We ran HSE on Al4C3 in C2/m and found that its median photon energy of the optical transitions is 6.883 eV.
We ran B3LYP on SrTe₃ in P-42₁m, tetragonal and found that its median photon energy of the optical transitions is 3.789 eV.
When Fe₂Si₃Ge₅As₃P₅ in P1, triclinic is calculated with GGA-PBEsol, the median photon energy of the optical transitions is 3.165 eV and the energy of mixing ΔE_mix (reference states: Fe₂Si₈As₃P₅ and Fe₂Ge₈As₃P₅, both in space group P1) is 9.739 meV atom⁻¹.
When MgYGaS₄ in Imma, orthorhombic is calculated with GGA-PBEsol, the median photon energy of the optical transitions is 5.423 eV.
When Sc₂NbVO₈ in Amm2, orthorhombic is calculated with r2SCANh, the median photon energy of the optical transitions is 8.647 eV.
We ran SCAN+rVV10 on WTeO₆ in R-3, rhombohedral and found that its median photon energy of the optical transitions is 5.561 eV.
When FeAl₃ in P4₂/mnm, tetragonal is calculated with GGA-PBEsol, the median photon energy of the optical transitions is 2.608 eV.
When Sn3SiS4Te4 in P1 is calculated with HSE06+D3(BJ), the median photon energy of the optical transitions is 5.247 eV.